Sr2Co2GeSi [P4mm], on the lattice of Sr2Rh2GeSi
functional: vdW-DF2
near-Fermi-level density of states (DOS, window half-width ≈ 0.2 eV): 1.024 states/eV per atom

ScHI2 [R3m], +3% shear strain between [1-100] and [0001]
functional: DFT (LDA)
remark: doubtful
effective mass of electrons: 0.85 m₀

AlAsSiS [P3m1, #156]
functional: r2SCAN+D3(BJ)
enthalpy of formation: -0.58 eV atom⁻¹

Zr₃Ti₃N (zirconium titanium nitride) [P1, #1], at a pressure of 6 GPa
functional: DFT-PBEsol
near-Fermi-level density of states (DOS, window half-width ≈ 0.2 eV): 1.066 states/eV per atom

Y-Au-Hg compound Y₄AuHg [P4/mmm, #123]
functional: DFT-r2SCAN
remark: without LO-TO splitting
highest optical phonon frequency at Γ: 143 cm-1

Mg-Zr-Ag compound Mg₂ZrAg [I4/mmm, #139]
functional: EAM (force field)
lowest q = 0 optical phonon frequency ν_opt (minus sign if imaginary): 72.66 cm-1

hafnium trisulfide (HfS₃) [Cmcm, #63]
functional: rev-vdW-DF2
V/N: 20.6 Å³/atom

MgV₂O₂F₈ [C2/m, #12]
functional: HLE17
calculated smallest direct gap: 3.419 eV

C₁₆H₁₂O₂ [P2₁, #4]
functional: HSE06+D3
theoretical density: 1.333 g/cm^3
mean NN distance: 1.172 Å
lattice parameter a: 8.872 Å
unit-cell edge length b: 5.905 Å
lattice constant c: 11.30 Å
cell angle beta (conventional cell): 96.11 degrees

Mg2In2O5 [P63/mmc]
functional: DFT-PBEsol
median optical excitation energy: 7.478 eV

ordered Sr₀.₅Ca₀.₅Sb₂O₄ [Cm, #8]
functional: DFT (LDA)
mh* (harmonic average over directions): 1.719 m₀

Co-Ni-Cu compound CoNi₁₂Cu₃ [P4/mmm, #123]
functional: r2SCAN+rVV10
V/N: 10.5 Å³/atom

PbZn₂SnS₄ (lead zinc tin sulfide) [Pmmm, #47]
functional: DFT-PBEsol
V/N: 20.4 Å³/atom

Li-Rh-Ga compound Li₂RhGa [F4̄3m, #216], biaxially strained by +2.4% in the (001) plane
functional: MACE-MPA-0 (machine-learned potential)
strain energy per atom: 4.533 meV per atom
mean biaxial stress (tension positive): 2.268 GPa

Hf4ZrSe10, sheet, +1.5% biaxial strain in its plane
functional: DFT-HSE06
calculated smallest direct gap: 2.101 eV

La3Cr2N6 [I4/mmm], spins ferromagnetic
functional: DFT-PBEsol
near-Fermi-level density of states (DOS, window half-width ≈ 0.4 eV): 0.569 states/eV per atom
DOS spin polarization near EF: 27.91 %
largest single-site spin moment (m_max): 0.441 Bohr magnetons